First-principles data

HISS predicts that substitutional Ga on an In site near the amorphous HfO$_2$/amorphous In$_2$O$_3$ interface (3.1 Å into the amorphous In2O3 from interface 1) (remark: one site in one model; a metastable level in HSE06; the same calculation in HSE06 missed its lab check) has a trap energy E$_T$ − E$_V$ for the +1/0 transition, with respect to the a-In$_2$O$_3$ valence band of 1.40 eV.